Simulation summary

formula & system & functional & remark & IR intensity per cell from the dynamic dipole normal to the surface [km/mol] \\
\hline
α-cristobalite SiO2(101) with 4.9 single silanols per nm² & band of the antisymmetric Si-O stretch of O bonded to two Si (one mode per cell) at the reacting site after the step O-H* + SiH3(NiPr2) → O-SiH3* + HNiPr2, 1.6 nm² cell & PBEsol & not checked against measurements; another conformer than in r2SCAN+rVV10; the product may have lower forms & 260 \\